1. Pd₃CuGa₂ intermetallic (space group P4/mmm, No. 123), (110) surface plane, 8.9 Å thick layer: r²SCAN+SOC density of states within about 0.2 eV of the Fermi level 0.373 states/eV per atom